Calculated properties

* Si2H6* → SiH3SiH2* + H* step on Si-terminated NbSi2(10-12) at a CH3 precoverage of 7.8 nm⁻², 1.53 nm² cell: r²SCAN+rVV10//rev-vdW-DF2 (remark: the same calculation in rev-vdW-DF2 missed its lab check on clean surfaces' barriers; the surface itself rearranges; the layer rearranges into a higher form than its reference, and a lower one may exist; may include a further rebuilding of the surface; only an estimate, as no saddle converged; it binds differently on the clean surface) ΔETS relative to the clean surface (gas-phase reference for both) 0.80 eV